Simulation summary

According to mBEEF, a carbon substitutional on boron (6-fold site) in IrB3 (P63/mmc, #194) (sublattice concentration 1/54) (remark: doubtful: it includes the strain energy of another functional's geometry) has a substitution energy of 2.37 eV.